DFT results

## reaction Ru(acac)2(CO)2* + H* → Ru(acac)(CO)2* + Hacac* on Al-terminated RuAl(100), Hacac: acetylacetone (enol), acac: acetylacetonate
RPBE//rev-vdW-DF2 results
remark: this method puts whole depositions too far uphill
reaction energy E_rxn, non-interacting separate adsorbates: -2.17 eV

## CHCHNH adsorbed on Al/Ni-terminated NiAl(110)
RPBE//rev-vdW-DF2 results
remark: the same calculation in rev-vdW-DF2 missed its lab check
energy of formation from CH₄(g), NH₃(g) and H₂(g): 3.32 eV

## hydroxylated monoclinic ZrO₂(1̄11) with 4.5 bridging OH nm⁻², HfCl4 adsorbed on a full inhibitor layer of acetylacetone (enol) (bound by Hacac + OH* → C5H7O2* + H2O; 3.0 per nm²), less one molecule per cell,, A = 1.33 nm², P = 10 Pa
transition-state theory on rev-vdW-DF2//r2SCAN+rVV10 results
remark: not checked against measurements; the reference layer relaxed to a lower form; with estimated vibrations
log10 of the equilibrium fractional coverage by the intact molecule at 250 °C, ignoring reactions: 0.0

## Pd5Ga3 [Pbam], r2SCAN structure, axes c < a < b
r2SCAN+SOC results
ρλ along the a axis at constant λ: 19.4 ×10⁻¹⁶ Ω m²
ρ₀λ product along b (constant mean free path approximation): 20.5 ×10⁻¹⁶ Ω m²
ρλ along the c axis at constant λ: 14.8 ×10⁻¹⁶ Ω m²
resistivity-mean free path product ρλ in the constant-λ approximation (from the orientationally averaged conductivity): 17.9 ×10⁻¹⁶ Ω m²